First-principles data

* NbWSe4 (space group P-6m2), Bi_W, 1/4 substitution: GGA-PBEsol (remark: doubtful: it includes the strain energy of another functional's geometry) substitutional energy 4.01 eV
* Ge3SiO8 (space group P2/m), In_Si, 1/4 substitution: GGA-PBE substitutional energy 5.15 eV
* wurtzite InN, Si_N, biaxial ε_∥ = -1.5% on (0001), doping level 1/18: DFT-LDA (remark: doubtful: it includes the strain energy of another functional's geometry) substitutional energy 3.78 eV
* Cd2InVAs4 (space group I-4), Tl_Cd (site 2 of 2), 1/8 substitution: GGA-PBE substitutional energy 0.23 eV